DFT results

Crystal & Symmetry & Functional & Thermodynamic critical field H$_{c}$ at 0 K [mT] \\
\hline
intermetallic HfRhCu$_{2}$ & I4/mmm & derived from Eliashberg theory (on r2SCAN's linear response, with PBEsol's spin-orbit correction) & 0 \\